* monoclinic BYF (C2/m): r²SCAN average QTAIM atomic volume of Ba 22.7 Å³, average QTAIM atomic volume of Y 11.7 Å³, average QTAIM atomic volume of F 13.5 Å³
* orthorhombic Nb6 Ta1 V1 (Cmmm): r²SCAN average QTAIM atomic volume of Ta 19.5 Å³, average QTAIM atomic volume of Nb 17.9 Å³, average QTAIM atomic volume of V 14.1 Å³
* K2Ti2S5 (C2/c): r²SCAN average QTAIM atomic volume of K 20.7 Å³, average QTAIM atomic volume of Ti 9.8 Å³, average QTAIM atomic volume of S 31.5 Å³
* La3Pd20Si6 (Fm-3m): r²SCAN average QTAIM atomic volume of La 19.1 Å³, average QTAIM atomic volume of Pd 17.6 Å³, average QTAIM atomic volume of Si 10.4 Å³
* hexagonal In3 Zn2 (P6_3/mmc): r²SCAN average QTAIM atomic volume of Zn 18.2 Å³, average QTAIM atomic volume of In 25.3 Å³
* zircon-type dysprosium orthoarsenate: r²SCAN average QTAIM atomic volume of Dy 12.7 Å³, average QTAIM atomic volume of As 7.6 Å³, average QTAIM atomic volume of O 14.5 Å³
* orthorhombic Al2 Cu1 W1 (Cmmm): r²SCAN average QTAIM atomic volume of W 26.9 Å³, average QTAIM atomic volume of Cu 15.2 Å³, average QTAIM atomic volume of Al 7.7 Å³
* rhombohedral F6 Te1 Zn1 (R-3): r²SCAN average QTAIM atomic volume of Zn 8.5 Å³, average QTAIM atomic volume of Te 13.1 Å³, average QTAIM atomic volume of F 15.5 Å³